When a neutral N vacancy in Ca2AgN in Cmcm (32-atom cell, from the pure elements) is calculated with GGA-PBEsol (remark: doubtful: it relaxed to a cell whose proportions differ from the given one's by over 8%), the energy of formation is 1.71 eV. When a neutral silicon-on-tellurium antisite in rhombohedral Na2SiTeO6 in #146 (40-atom cell, from the pure elements) is calculated with SevenNet-0 (machine-learned potential) (remark: doubtful), the energy of formation is -1.98 eV. When a neutral vacancy on the nickel sublattice in tetragonal intermetallic RuNi4 in #87 (30-atom cell, Ru-rich) is calculated with MACE-MPA-0 (machine-learned potential), the energy of formation is 1.72 eV. When a neutral Se-on-W antisite (site 3 of 3) in W2SeTe3 in P-6m2 (48-atom cell, from the pure elements) is calculated with r2SCAN+rVV10, the energy of formation is 2.48 eV. When a neutral silicon-on-cobalt antisite in tetragonal scandium rhodium cobalt silicide (ScRhCoSi2) in #119 (25-atom cell, from the pure elements) is calculated with WC (remark: doubtful: it includes the strain energy of another functional's geometry), the energy of formation is 1.24 eV. When a neutral silicon interstitial in tetragonal barium platinum zinc silicide (Ba2Pt3ZnSi4) in #115 (30-atom cell, from the pure elements) is calculated with GAM (remark: doubtful: it includes the strain energy of another functional's geometry), the energy of formation is 1.42 eV. We ran r²SCAN on a neutral vacancy on the magnesium sublattice in tetragonal Mg2SiTe4 in #121 (56-atom cell, from the pure elements) and found that its energy of formation is 3.91 eV. When a neutral Ag vacancy (site 4 of 5) in Mg3Ag12Al in P4/mmm (32-atom cell, from the pure elements) is calculated with SevenNet-l3i5 (machine-learned potential), the energy of formation is 0.77 eV. We ran HSE06 on a neutral vacancy on the tin sublattice (5-fold site) in tetragonal intermetallic La2Pt4AuSn3 in #115 (30-atom cell, from the pure elements) (remark: doubtful: it includes the strain energy of another functional's geometry) and found that its energy of formation is 2.25 eV. When a neutral vacancy on the phosphorus sublattice in rhombohedral sodium lithium strontium phosphide (Na2Li2SrP2) in #166 (49-atom cell, from the pure elements) is calculated with GGA-PBEsol, the energy of formation is 3.35 eV. We ran mBEEF on a neutral vacancy on the selenium sublattice (next to 2 Hg and 2 Zn) in triclinic HgZnSeTe in #1 (32-atom cell, from the pure elements) (remark: doubtful: it includes the strain energy of another functional's geometry) and found that its energy of formation is 2.02 eV. We ran r2SCAN+rVV10 on a neutral Co vacancy (site 4 of 4) in Fe8Co7Ni in I4/mmm (32-atom cell, from the pure elements) (remark: doubtful: it includes the strain energy of another functional's geometry) and found that its energy of formation is 2.04 eV. We ran PET-MAD-S 1.6 (machine-learned potential) on a neutral iridium-on-tantalum antisite (14-fold site) in tetragonal intermetallic Ta8Ir in #139 (27-atom cell, Ta-rich) and found that its energy of formation is 0.63 eV. When a neutral vacancy on the lead sublattice (next to 1 Se and 5 Te) in monoclinic Pb2CdSeTe2 in #12 (36-atom cell, from the pure elements) is calculated with AM05 (remark: doubtful: it includes the strain energy of another functional's geometry), the energy of formation is 1.57 eV. When a neutral vacancy on the silicon sublattice (site 3 of 5) in orthorhombic GeSi11 in #21 (24-atom cell, Ge-rich) is calculated with LAK (remark: doubtful: it includes the strain energy of another functional's geometry), the energy of formation is 4.10 eV. We ran HSE06 on a neutral vacancy on the magnesium sublattice (site 1 of 3) in orthorhombic intermetallic Mg5Y3 in #65 (32-atom cell, Y-rich) (remark: doubtful: it includes the strain energy of another functional's geometry) and found that its energy of formation is 1.35 eV.